Simulation summary

* NaYOsH6 (space group F-43m, no. 216), at 12 GPa: DFT (r2SCAN) static permittivity 9.6
* LaGaF6 (space group R-3, no. 148), on the lattice of LaRhF6: DFT (r2SCAN) (remark: doubtful: it relaxed to a cell whose proportions differ from the given one's by over 8%) static permittivity 8.3
* MgAg2SnSe4 (space group P-42m), +3% uniaxial strain along [001], other dimensions held: hybrid DFT (HSE06) computed band gap 0.96 eV
* Ta5Fe (space group P4/mmm, no. 123): TM volume 16.7 Å³/atom